r2SCAN+rVV10 gives SeTe<sub>2</sub> (P3m1, no. 156) a ρ<sub>calc</sub> of 6.11 g/cc, a decomposition energy (negative if stable) of 52 meV atom⁻¹ and an E<sub>coh</sub> of 2.52 eV per atom.